Computed values

RPBE run on SrMg4Ag [Cmcm] finished: H adsorption energy (RPBE) = -0.25 eV